SnGa$_{2}$Pt$_{2}$RhY$_{3}$ (space group Amm2) by r²SCAN -> main component V$_{zz}$ of the EFG tensor at Pt 43.5 ×10²¹ V/m², EFG asymmetry (Pt) 0.08
Cu2HgSnTe2S2 (space group Fmm2) by r²SCAN+rVV10 -> rms vibrational amplitude of copper along a single axis at T = 298 K 0.148 Å, rms vibrational amplitude of mercury along a single axis at T = 298 K 0.169 Å, rms vibrational amplitude of tin along a single axis at T = 298 K 0.111 Å, rms vibrational amplitude of tellurium along a single axis at T = 298 K 0.120 Å, rms vibrational amplitude of sulfur along a single axis at T = 298 K 0.118 Å
VGe$_{2}$ (space group P6$_{2}$22) by r²SCAN+SOC -> magnetic anisotropy constant K -0.017 MJ/m³, E$_{MAE}$ -0.0045 meV per magnetic atom
In$_{12}$Ir$_{6}$Ba (space group R$\bar{3}$m), Mössbauer signal from 193Ir nuclei by r²SCAN -> iridium quadrupole splitting Δ 0.71 mm/s, main component V$_{zz}$ of the EFG tensor at Ir 4.24 ×10²¹ V/m², EFG asymmetry (Ir) 0.72
rhombohedral LaAlO3 (space group R-3c), Si on Al's site next to Sr on La's site by HSE -> E$_{b}$ for p-type limit, E$_{F}$ = E$_{v}$ (energy cost of separating the pair) -0.07 eV, E$_{b}$ for E$_{F}$ = E$_{v}$ + E$_{g}$/2 (energy cost of separating the pair) 0.13 eV, E$_{b}$ for n-type limit, E$_{F}$ = E$_{c}$ (energy cost of separating the pair) 0.13 eV
Zr3Ta2C5 (space group R-3m), neutral Ta vacancy, Ta-rich by r²SCAN (remark: ends as Zr on Ta's site beside a vacancy of Zr) -> defect formation enthalpy ΔH$_{f}$ 5.7 eV
ZnMg$_{3}$O$_{4}$ (space group P$\bar{4}$3m), $\mathrm{Co_{Mg}}$ defect, optimal growth conditions for forming the defect by r²SCAN with HSE06 band edges (remark: further charges may be stable) -> formation energy with the Fermi level at midgap 0.02 eV
Ga$_{2}$Cu$_{6}$Pt (space group C2/c) by r²SCAN -> main component V$_{zz}$ of the EFG tensor at Pt -11.4 ×10²¹ V/m², EFG asymmetry (Pt) 0.64
CoTi2S4 (space group C2/m), neutral Ti vacancy, Ti-rich by r²SCAN -> formation energy without structural relaxation 4.44 eV
Fe$_{2}$HfSiC (space group Cmcm) by r²SCAN+SOC -> μ$_{orb}$ of Fe (spins ∥ b) 0.059 μ_B, orbital magnetic moment of iron with spins along c 0.053 μ_B
strontianite (SrCO$_{3}$), at T = 600 K by r²SCAN -> phonon thermal conductivity in the a direction inside one 100 nm grain 1.8 W/mK
Ir$_{2}$La$_{4}$F (space group Fd$\bar{3}$m) by r²SCAN -> Ir NQCC (absolute value) 18.3 MHz, position of the highest-frequency peak in the iridium NQR spectrum 9.16 MHz